{"compound": "adsorbate-free amorphous HfO2", "system": "(1-ethyl-1,4-cyclohexadiene)(ethylbenzene)ruthenium adsorbed, 1.19 nm² periodic slab model", "method": "optB88-vdW//r2SCAN+rVV10", "remark": "not checked against measurements; one patch of a glass that a learned potential made", "molecular adsorption energy (negative if bound) [eV]": -1.72}